First-principles data

| formula | system | method | Si-C distance at the transition state (a bond that the reaction forms) [Å] | TS bond distance of the Si–Si bond cleaved in the reaction [Å] |
|---|---|---|---|---|
| Si(100)(2×1) with two Cl atoms per dimer (one on each Si) | etch step (*Si)2(*SiCl)SiCl + CF3(g) → (*Si)2SiCl(CF3) + *SiCl• (CF3• breaking the Si-Si dimer bond), 1.18 nm² cell | r2SCAN+rVV10 | 2.68 | 2.56 |